Calculated properties

When tetragonal ordered HgS0.8Se0.2 (I-4m2) is calculated with HSE06 hybrid DFT, the calculated lowest direct bandgap is 0.259 eV.